DFT results

the gas-phase dissociative ionization e⁻ + TeOF → TeF⁺ + O + 2 e⁻ by CCSD(T)//ωB97X-D3(BJ) (remark: not checked against measurements) -> 0 K thermochemical threshold energy 13.05 eV
reaction Ta((CH3)3CN)(N(CH3)2)3* → Ta((CH3)3CN)(N(CH3)2)2* + N(CH3)2* on Al-terminated Al3Ta(110) by rev-vdW-DF2 (remark: this method puts whole depositions too far uphill) -> reaction energy relative to isolated adsorbed species, without coadsorbate interactions -0.67 eV
bare C54 TiSi2(001) surface, MoCl5 adsorbed on a full inhibitor layer of pyridine (bound by pyridine → C5H4N* + H*; 3.8 per nm²), less one molecule per cell,, in-plane cell area 1.57 nm² by r²SCAN+rVV10 (remark: not checked against measurements; includes a rearrangement of the surface; the slab has a lower form) -> molecular adsorption energy (negative if bound) -4.21 eV
H-terminated Si(100)-(2×1) with one H per dimer atom, reaction Si-H* + B2H6 → Si-B2H5* + H2 (ligand exchange on a hydrogen-ended surface), in-plane supercell area 1.18 nm² by transition-state theory on r²SCAN+rVV10 (remark: not checked against measurements; other bonds change too) -> log10 of the reaction rate per free site in s⁻¹ from the gas at 1 Torr and 100 °C -13.1, log10 of the reaction rate per free site in s⁻¹ from the gas at 1 Torr and 200 °C -9.7, log10 of the reaction rate per free site in s⁻¹ from the gas at 1 Torr and 300 °C -7.5, log10 of the reaction rate per free site in s⁻¹ from the gas at 1 Torr and 400 °C -5.9, log10 of the surface reaction rate constant in s⁻¹, starting from the adsorbed state, at 100 °C -4.9, log10 of the surface reaction rate constant in s⁻¹, starting from the adsorbed state, at 200 °C -1.3
O_Ru defect 4.3 Å beneath the Al-terminated (100) surface of RuAl, off-site relaxation of O by rev-vdW-DF2 (remark: this method missed its lab check on pure metals) -> O-for-Ru substitutional energy with μ(O) = E(H2O, gas) − E(H2, gas) and μ(Ru) = E(solid Ru) per atom 2.06 eV
perovskite polymorph of CaTiO3, P1 film in (001) orientation, strained +1% along both in-plane directions, a ≤ b in the pseudocubic basis by PBEsol (remark: not checked against measurements; functionals disagree on how polar it is) -> average polar displacement of Ti along a 0.062 angstrom, mean Ti polar displacement ⟨u_b⟩ 0.060 angstrom, mean polar displacement Δ_Ti along c 0.004 angstrom
β-Si3N4(0001) with OH at 6.0 × 10¹⁴ cm⁻² and NH at 6.0 × 10¹⁴ cm⁻², ordered monolayer of the aminosilane C6H17NSi (O-H* + R-SiMe2(NMe2) → O-SiMe2R* + HNMe2, R = ethyl), Γ = 2 molecules nm⁻², 1/cell by optB88-vdW on rev-vdW-DF2 geometries (remark: this kind of calculation missed its lab check; such changes were mostly too negative) -> Φ_coated − Φ_uncoated (step in E_vac at zero band bending) -1.13 eV
native oxide of molybdenum, modeled as amorphous MoO3 with 4.1 OH per nm², reaction O-H* + Mo(cht)(CO)3 → O-Mo(CO)3(cht·H)* (Mo(cht)(CO)3 = tricarbonyl(cycloheptatriene)molybdenum), in-plane cell area 1.46 nm² by optB88-vdW//r²SCAN+rVV10 (remark: not checked against measurements; one patch of a glass that a learned potential made) -> ΔE, separated reactants → adsorbed products, annealed surface -1.42 eV
AlB2-type YB2 by RPBE -> length of lattice vector a 3.316 angstrom, length of lattice vector c 3.884 angstrom; vs measured: a = 3.298 Å (AlB2 type)
elementary step Ta(HBr)(NH)Br2(ad) → Ta(NH)Br2(ad) + HBr(ad) on ε-TaN(10-11) terminated by N atoms by r²SCAN+rVV10//rev-vdW-DF2 (remark: the same calculation in rev-vdW-DF2 missed its lab check) -> forward activation barrier from the adsorbed reactant 0.46 eV
insertion reaction BCl3 + SiH2 → BCl2SiH2Cl in the gas phase by CCSD(T)//ωB97X-D3(BJ) -> H(products) − H(reactants) at 298 K -223.1 kJ mol⁻¹
MoSi2(10-11) surface reaction SiHCl3* → SiHCl2* + Cl* (hexagonal crystal structure, Si-terminated slab) by r²SCAN+rVV10//rev-vdW-DF2 (remark: not checked against measurements) -> reaction energy relative to isolated adsorbed species, without coadsorbate interactions -0.85 eV
OH-terminated amorphous SiO2 (4.1 OH nm⁻²), reaction [C4H10O2Si]H* + MoCl5 → [C4H10O2Si]MoCl4* + HCl at a full inhibitor layer of butyltrihydroxysilane (bound by Si(nBu)(OH)3 + H* → SiC4H11O2* + H2O; 2.8 per nm²), less one molecule per cell,, 1.45 nm² periodic slab, gas held at 10 Pa by transition-state theory on HSE06-D3(BJ)//r²SCAN+rVV10 (remark: not checked against measurements; an unconfirmed saddle; one patch of a glass that a learned potential made; the separated products may be too high; the slab has a lower form; with estimated vibrations) -> log10 of the net rate per site in s⁻¹ at 250 °C, ignoring competing reactions 2.5, log10 of the net rate per site in s⁻¹ at 400 °C, ignoring competing reactions 1.9, log10 of the net rate per site in s⁻¹ at 550 °C, ignoring competing reactions 1.5
baddeleyite (ZrO2), defect pair of fluorine in an interstitial position and hydrogen in an interstitial position (F(i)–H(i)), charge -1, spin 1/2, about C1 symmetry, nucleus: Zr with 7 O at 2.11 to 2.30 Å and 1 H at 2.43 Å, with the most spin by r²SCAN on HSE06 geometries (remark: hardly checked against measurements for such a metal; this charge is never the stable one; the orbital term is left out, and may be large; the isotropic part lacks core polarization; in a test radical the isotropic part was over 25% off the all-electron value) -> Zr-91 spin-dipolar hyperfine constant A_dip (A∥ = A_iso + 2A_dip) -8.01 MHz
amorphous InGaZnO4 with a low mass density of 5.24 g cm⁻³, O atom (bonded to 1 In, 1 Ga and 1 Zn; 3.76 Å from the defect) at an O vacancy (charge +2; the missing O was bonded to 1 Ga and 2 Zn; nearest metals Zn at 1.9 Å, Zn at 2.0 Å, Ga at 2.2 Å, Zn at 3.3 Å and Ga at 3.5 Å) by r2SCAN (remark: such values missed their lab check; a learned potential made the glass) -> NQCC C_Q for ¹⁷O 2.98 MHz, EFG asymmetry parameter η 0.35
bare (110) face of tungsten, MoCl5 adsorbed on a full inhibitor layer of pyrrole (bound by pyrrole → C4H4N* + ½ H2; 4.7 per nm²), 1.48 nm² periodic slab, gas held at 10 Pa by transition-state theory on optB88-vdW//r²SCAN+rVV10 (remark: not checked against measurements; each molecule is taken to wait as the bound ion; the adsorbed precursor is ionized, so this holds only at about one per cell; with estimated vibrations) -> log10 of the fractional coverage of physisorbed or chemisorbed intact molecules in equilibrium with the gas at 400 °C, not counting reactions 0.0